DFT-PBE gives IrCo2NiAl4 [#25] a net moment of 0.08 μB/atom.

DFT-PBE gives V4CoP [#124] a net moment of 0.00 μB/atom.

PBE+U gives Mg2CrMn2O8 [#31] a net moment of 0.61 μB/atom.

DFT-PBEsol gives BaCrO2 [P4/mmm] (-3% biaxial strain in the (001) plane) a net moment of 0.00 μB/atom.

DFT-PBEsol gives ScBiFe2O6 [R3] (spins alternating (0001) planes) a net moment of 0.00 μB/atom.

DFT-r2SCAN gives Fe2Sb [P4/nmm] a net moment of 1.79 μB/atom.

vdW-DF gives Fe2CoNiB4 [Pm] (+2% biaxial strain in the (001) plane) a net moment of 0.14 μB/atom.

DFT-PBE gives Pb4MnS2Te3 [#12] (+1% equibiaxial strain in (001)) a net moment of 0.50 μB/atom.

DFT-PBE gives LaCo2NiIn6 [#59] a net moment of 0.21 μB/atom.

DFT-PBE gives Li2MnCoAs2 [P-4m2] (+0.8% uniaxial strain along [100]) (remark: doubtful) a net moment of 0.25 μB/atom.

DFT-PBE gives an ultrathin sheet of Ge2MoCrTe6 (+0.5% in-plane uniaxial strain perpendicular to the shortest lattice vector) a net moment of 0.60 μB/atom.

PW91 predicts that Fe2CoNi [#123] (+1% equibiaxial strain in (001)) has a net moment of 1.90 μB/atom.

PBE+U predicts that Ti2CrMnO6 [#1] has a net moment of 0.10 μB/atom.

DFT (LDA) predicts that TaVS5 [Pmm2] has a net moment of 0.04 μB/atom.

DFT-PBEsol gives Co2Pt3Ni [#12] (-1.5% equibiaxial strain in (001)) a net moment of 0.87 μB/atom.

rev-vdW-DF2 predicts that NiVN2Br2 [#187] has a net moment of 0.38 μB/atom.

DFT-r2SCAN predicts that RhPt3O8 [P2/m] has a net moment of 0.08 μB/atom.

DFT-PBEsol gives CrGe2S3 [#71] (under uniaxial strain of +2.4% in the [001] direction) a net moment of 0.67 μB/atom.

PBE+D3(BJ) gives GaVS2Se2 [#115] (-4.5% equibiaxial strain in (001)) a net moment of 0.16 μB/atom.

PBEsol+U predicts that Li2FeP2S6 [#149] (+0.5% equibiaxial strain in (0001)) has a net moment of 0.36 μB/atom.

DFT (LDA) predicts that MnCoPtNi [Pmmm] has a net moment of 1.01 μB/atom.

vdW-DF-cx gives MnFe2CoGe2 [#156] a net moment of 0.67 μB/atom.

DFT-PBEsol predicts that CoNi2Cu [#10] has a net moment of 0.66 μB/atom.

LDA+U gives Sr2Mn2O5 [#55] (FM ordering) a net moment of 0.89 μB/atom.